DFT results

Compound, Symmetry, Theory, Result
zirconium nickel arsenide (ZrNiAs), #194, r2SCAN, "L* (CIELAB colour) 76; CIELAB red-green coordinate a* 0.00; b* value 5; CIE 1976 a,b chroma 5"
Au3SnBi2, Cmcm, r²SCAN+rVV10, real part ε_1 of the complex permittivity for 633 nm light -13; absorptive part ε_2 of the complex permittivity for 633 nm light 18
chromium aluminum carbide (Cr2AlC), #160, r2SCAN, real part ε_1 of the complex permittivity for 633 nm light 7.0; absorptive part ε_2 of the complex permittivity for 633 nm light 19
C30H36B2O4, #2, r²SCAN+rVV10, average volume per atom 8.4 Å³/atom
Mn2Rh3Ir2, C2/m, r2SCAN, E_f -0.24 eV per atom
NiPS, Pmn21, r2SCAN, E_f -0.42 eV per atom
Rb4YAc3O8, R-3m, r²SCAN + SOC, SOC-corrected r2SCAN band gap 3.10 eV
gold tin arsenide (AuSn3As), #12, r²SCAN+rVV10, ρλ along the worst axis 41.7 ×10⁻¹⁶ Ω m²